First-principles data

[GGA-PBEsol] monoclinic Fe₇Pd₃ (C2/m, no. 12): calculated band gap = 0.00 eV
[DD-r2SCANH] pyrochlore Sn₂Bi₂O₇ (Fd3̄m, no. 227), +2% (110) biaxial strain, out-of-plane dimension fixed: calculated band gap = 4.19 eV; vs lab value: unstrained Sn2Bi2O7 (phase not stated): optical gap = 2.79 eV (powder, direct-transition Tauc plot, UV-vis diffuse reflectance)
[HSE] monoclinic ordered Al₁.₅Ga₀.₅Se₃ (Cm, no. 8): calculated band gap = 2.96 eV
[r2SCAN+D3(BJ)] monoclinic TiHf₄SSe₉ (Cm, no. 8): calculated band gap = 0.41 eV
[HSE] Ag2CuAl3 (P4/mmm): calculated band gap = 0.00 eV
[OFR2] cubic SiTe₂ (Pa3̄, no. 205), -1.6% uniaxial strain parallel to [111]: calculated band gap = 0.00 eV
[GGA-PBEsol] hexagonal AlMnNb (P6₃/mmc, no. 194): calculated band gap = 0.00 eV
[HSE] Cu3AuZn (C2/c): calculated band gap = 0.00 eV
[HSE] tetragonal RhUSi₅ (P4/mmm, no. 123): calculated band gap = 0.00 eV
[HSE] monoclinic Si₂H₂Cl₄ (P2₁/c, no. 14), at the lattice parameters of Ge₂H₂Cl₄: calculated band gap = 5.73 eV
[HSE] tetragonal Ni₃Pd₃GeSi₅ (P4mm, no. 99), -3.6% uniaxial strain parallel to [110]: calculated band gap = 0.00 eV
[HSE12s] hexagonal PdTiGe (P6̄2m, no. 189), +1.6% uniaxial strain parallel to [0001]: calculated band gap = 0.00 eV
[GW (G0W0@PBEsol)] hexagonal AlB₂ (P6/mmm, no. 191), -1% uniaxial strain parallel to [11̄00]: calculated band gap = 0.00 eV
[SCAN] rock-salt CdTe (Fm3̄m, no. 225), (110) in-plane biaxial strain of +1.5%: calculated band gap = 0.00 eV; vs lab value: unstrained CdTe (zincblende, F-43m): band gap = 1.56 eV (300 K)
[evGW0@r2SCAN] orthorhombic CO₂ (Pbcn, no. 60), at p = 1.5 GPa: calculated band gap = 11.02 eV
[r²SCAN] monoclinic WFeS₂Se₂ (C2/m, no. 12), at the lattice parameters of SnWS₂Se₂: calculated band gap = 0.00 eV